{"compound": "LaLu2SbO6", "space_group": "#155", "method": "HSE", "calculated band gap [eV]": 1.83}
{"compound": "ReVS2Se2", "space_group": "P3m1", "method": "PBE+D3(BJ)", "calculated band gap [eV]": 0.00}